First-principles data

| Formula | Symmetry | Theory | W$_{adh}$ with Cu(001) (DFT, r²SCAN) [J/m^2] | r²SCAN-calculated excess energy per unit area of the interface with Cu(001) [J/m^2] | Adhesion-to-cohesion ratio for contact with copper (001) at the r²SCAN level |
|---|---|---|---|---|---|
| orthorhombic CuNb$_2$Si$_2$ | Immm | r2SCAN | 3.31 | 0.83 | 0.95 |